First-principles data

hydroxylated α-Al2O3(0001), with 15.3 bridging OH per nm², O atom (in C2F3O2; bonded to C; accepting an H bond from O) of the adsorbed product of the step OH* + CF3COOH → O2CCF3* + H2O, coverage 0.73 per nm² / r2SCAN on r2SCAN+rVV10 geometries (remark: the product may have lower forms; less sure, as electrons probably drifted into a level that the hole pulls down) / O Bader charge (core-hole state, incl. hole charge) -0.68 e / gain in QTAIM electron population of the adsorbate due to the core hole (exaggerates the charge transfer) 0.17
indium gallium zinc oxide in P2/m, nearest-neighbor V_In–Ga_Zn pair, Ga and Zn ordered in rows, charge -2, on the In site with 6 O at 2.15 to 2.21 Å, atom: O with 1 Zn at 1.88 Å and 2 In at 2.06 Å, 2.4 Å from the defect / r²SCAN / QTAIM atomic charge of O in the ground state -1.26 e / Bader charge difference Δq of O (defective minus pristine crystal) 0.02 e
anatase titanium(IV) oxide, nearest-neighbor H_i–Mg_Ti pair, charge -1, atom: O with 1 H at 0.98 Å, 2 Ti at 2.07 to 2.08 Å and 1 Mg at 2.13 Å, 1.0 Å from the defect / r²SCAN / QTAIM atomic charge of O in the ground state -1.34 e / Bader charge difference Δq of O (defective minus pristine crystal) -0.18 e
Mo(110), with half a layer of O in threefold hollows (2×1), surface O atom (bonded to 3 Mo, and to B of the adsorbate; 0.1 Å above the adsorbate-free surface's top heavy atom) beside intact adsorbed BF3, coverage 0.89 per nm² / r2SCAN on r2SCAN+rVV10 geometries / atoms-in-molecules (AIM) charge on O in the ground state -1.31 e / O Bader charge (core-hole state, incl. hole charge) -0.86 e
α-cristobalite SiO2(101) surface with 4.9 single silanol groups per nm², O atom (in C4H13N2OSn; bonded to H and Sn; accepting an H bond from O, donating an H bond to O) of the adsorbed product of the step O-Sn(NMe2)3* + H2O → O-Sn(NMe2)2(OH)* + HNMe2 (earlier: Sn(NMe2)4 binds at O-H and loses NMe2 as HNMe2), coverage 0.61 per nm² / r2SCAN on r2SCAN+rVV10 geometries (remark: the product may have lower forms) / atoms-in-molecules (AIM) charge on O in the ground state -1.25 e / O Bader charge (core-hole state, incl. hole charge) -0.80 e / gain in QTAIM electron population of the adsorbate due to the core hole (exaggerates the charge transfer) 0.15
monoclinic zirconium(IV) oxide, Pd_Zr, charge -2, atom: O with 3 Zr at 2.04 to 2.17 Å, 3.1 Å from the defect / r²SCAN / QTAIM atomic charge of O in the ground state -1.30 e / Bader charge difference Δq of O (defective minus pristine crystal) 0.06 e
hydroxylated monoclinic HfO2(-111) surface (2.3 terminal OH/nm², 2.3 bridging OH/nm²), surface O atom (bonded to 3 Hf, and to Si of the adsorbate; 0.9 Å below the adsorbate-free surface's top heavy atom) beside reacted Si2Cl6 (split into Cl5Si2 (on Hf and O) and Cl (on Hf)), coverage 0.76 per nm² / r2SCAN on r2SCAN+rVV10 geometries (remark: other products may be lower) / atoms-in-molecules (AIM) charge on O in the ground state -1.49 e / O Bader charge (core-hole state, incl. hole charge) -0.91 e
an extra O atom in amorphous Ti37Al27C36, in one cell, at the most stable site, with nearby atoms Al 1.78, Al 1.79, Ti 1.99 Å away / r²SCAN (remark: a learned potential made the glass) / atoms-in-molecules (AIM) net charge on the O atom -1.65 e / approximate volume change per added O atom 8.2 Å³ / largest displacement of any host atom (here Al) 0.47 Å
MgO in Fm-3m, N on O's site next to a vacancy of O, charge +1 / r²SCAN / Bader effective charge of an individual O atom at a distance of 4.3 Å from the defect center -1.67 e
Ru(0001)-(2×2) with 0.25 ML of O in hcp sites, surface O atom (bonded to 3 Ru, and to B of the adsorbate; 0.1 Å above the adsorbate-free surface's top heavy atom) beside intact adsorbed BF3, coverage 0.99 per nm² / r2SCAN on r2SCAN+rVV10 geometries / atoms-in-molecules (AIM) charge on O in the ground state -1.17 e / O Bader charge (core-hole state, incl. hole charge) -0.81 e
Si0.5Ge0.5(100), with OH on each dimer's Si and H on its Ge, on alternate sides of the row, surface O atom (bonded to H and Si, and to Mo of the adsorbate; 0.1 Å below the adsorbate-free surface's top heavy atom) beside intact adsorbed MoO2Cl2, coverage 0.82 per nm² / r2SCAN on r2SCAN+rVV10 geometries (remark: one random arrangement of the alloy; at best metastable, as a reacted form is lower) / atoms-in-molecules (AIM) charge on O in the ground state -1.47 e / O Bader charge (core-hole state, incl. hole charge) -0.98 e
clean (110) surface of RuAl, O atom (in CO; bonded to C) of reacted Co(CO)3(NO) (split into C2CoNO3 (on Al and Ru) and CO (on Ru)), coverage 1.00 per nm² / r2SCAN on r2SCAN+rVV10 geometries (remark: other products may be lower) / atoms-in-molecules (AIM) charge on O in the ground state -1.15 e / O Bader charge (core-hole state, incl. hole charge) -0.72 e / gain in QTAIM electron population of the adsorbate due to the core hole (exaggerates the charge transfer) 0.99
OH-terminated 4H-SiC(0001) (one OH per surface Si atom), surface O atom (bonded to H and Si; accepting an H bond from O, donating an H bond to O; level with the surface's top heavy atom; one of 12 alike) / r2SCAN on r2SCAN+rVV10 geometries (remark: an idealized termination) / atoms-in-molecules (AIM) charge on O in the ground state -1.46 e / O Bader charge (core-hole state, incl. hole charge) -1.04 e
clean W(110) surface, O atom (in C5O5W; bonded to C; one of 3 alike) of reacted W(CO)6 (split into C5O5W (on W) and CO (on W)), coverage 0.88 per nm² / r2SCAN on r2SCAN+rVV10 geometries (remark: other products may be lower) / atoms-in-molecules (AIM) charge on O in the ground state -1.11 e / CLS_max − CLS_min for O 1s over like atoms (initial state) 0.14 eV
clean Rh(111) surface, O atom (bonded to Ru, and to 2 Rh of the surface; one of 2 alike) of intact adsorbed RuO4, coverage 1.01 per nm² / r2SCAN on r2SCAN+rVV10 geometries (remark: partly dissociated, with a bond stretched by over 18%; at best metastable, as a reacted form is lower) / atoms-in-molecules (AIM) charge on O in the ground state -0.80 e / O Bader charge (core-hole state, incl. hole charge) -0.64 e / gain in QTAIM electron population of the adsorbate due to the core hole (exaggerates the charge transfer) 0.88
ordered Hf0.5Zr0.5O2 in Pc, N_i, polar orthorhombic phase, Hf and Zr in alternate (001) planes, charge -3, on the O site with 2 Zr at 2.04 to 2.16 Å and 1 Hf at 2.13 Å / r²SCAN (remark: metastable, as the same atoms form a lower defect) / Bader effective charge of an individual O atom at a distance of 1.2 Å from the defect center -1.26 e / average Bader charge of 2 Zr atoms 1.8 Å from the defect center 2.58 e / Bader effective charge of an individual Hf atom at a distance of 2.4 Å from the defect center 2.59 e / average Bader charge of 2 O atoms 2.8 Å from the defect center -1.33 e / Bader effective charge of an individual O atom at a distance of 2.9 Å from the defect center -1.31 e / average Bader charge of 2 O atoms 3.1 Å from the defect center -1.32 e
monoclinic gallium sesquioxide, nearest-neighbor O_i–Si_Ga pair, charge +1, on the Ga site with 4 O at 1.84 to 1.87 Å and the O site with 3 Ga at 1.84 to 1.94 Å, atom: O with 1 O at 1.44 Å and 1 Si at 1.65 Å, part of the defect / r²SCAN / QTAIM atomic charge of O in the ground state -0.83 e
clean Ir(111) surface, O atom (in CO; bonded to C; one of 2 alike) of reacted Mo(CO)6 (split into C4MoO4 (on Ir) and 2 × CO (on Ir)), coverage 0.98 per nm² / r2SCAN on r2SCAN+rVV10 geometries (remark: other products may be lower) / atoms-in-molecules (AIM) charge on O in the ground state -1.10 e / O Bader charge (core-hole state, incl. hole charge) -0.69 e / gain in QTAIM electron population of the adsorbate due to the core hole (exaggerates the charge transfer) 0.98 / CLS_max − CLS_min for O 1s over like atoms (initial state) 0.06 eV
clean β-Si3N4(0001) slab, O atom (bonded to C, and to Si of the surface) of intact adsorbed CO, coverage 0.67 per nm² / r2SCAN on r2SCAN+rVV10 geometries (remark: the surface is metastable, as it has a lower form) / atoms-in-molecules (AIM) charge on O in the ground state -1.27 e
AlN(10-10) with 1 ML of OH on Al and 1 ML of H on N (1 ML = one per top-layer atom of that element), surface O atom (bonded to Al, and to Hf of the adsorbate; accepting an H bond from N; level with the adsorbate-free surface's top heavy atom) beside the adsorbed product of the step O-H* + Hf(NMe2)4 → O-Hf(NMe2)3* + HNMe2, coverage 1.08 per nm² / r2SCAN on r2SCAN+rVV10 geometries (remark: the surface is metastable, as it has a lower form; the product may have lower forms) / atoms-in-molecules (AIM) charge on O in the ground state -1.47 e / O Bader charge (core-hole state, incl. hole charge) -0.85 e
clean Al(111) surface, O atom (in Cl2MoO; bonded to Mo, and to Al of the surface) of the adsorbed product of the step MoO2Cl2 → MoOCl2* + O*, coverage 0.91 per nm² / r2SCAN on r2SCAN+rVV10 geometries (remark: the product may have lower forms) / atoms-in-molecules (AIM) charge on O in the ground state -1.25 e / O Bader charge (core-hole state, incl. hole charge) -0.82 e / gain in QTAIM electron population of the adsorbate due to the core hole (exaggerates the charge transfer) 0.79
tantalum heminitride in P-31m, oxygen trapped by the tantalum vacancy, O next to 5 Ta and 2 N / r²SCAN / QTAIM atomic charge q(O) -1.33 e / O Bader volume 9.8 Å³
bare bixbyite In2O3(111), O atom (in ClMoO2; bonded to Mo, and to In of the surface; one of 2 alike) of the adsorbed product of the step MoO2Cl2 → MoO2Cl* + Cl*, coverage 0.56 per nm² / r2SCAN on r2SCAN+rVV10 geometries (remark: the product may have lower forms) / atoms-in-molecules (AIM) charge on O in the ground state -0.95 e / O Bader charge (core-hole state, incl. hole charge) -0.62 e / gain in QTAIM electron population of the adsorbate due to the core hole (exaggerates the charge transfer) 0.36
titanium in P6_3/mmc, O bound to a monovacancy, O next to 5 Ti / r²SCAN / QTAIM atomic charge q(O) -1.42 e / O Bader volume 11.0 Å³